Simulation summary

When substitutional aluminum on the carbon site (Al_C) in 3C-SiC (F-43m, #216) (charge state +1, 2 unpaired electrons, free-carrier scattering neglected, defect concentration 1 × 10²⁰ cm⁻³) is calculated with r2SCAN + T-matrix and Boltzmann transport (remark: this method missed its lab check on dopants that give free carriers; the defect's scattering is probably a little low; leaves out scattering by the defect's spin or reorientation; may not be converged in the phonon mesh; rough, as its electronic state depends on the k-points), the relative lowering of the 300 K lattice thermal conductivity is 63 % and the additional thermal resistivity at 300 K is 3.4 m K/kW.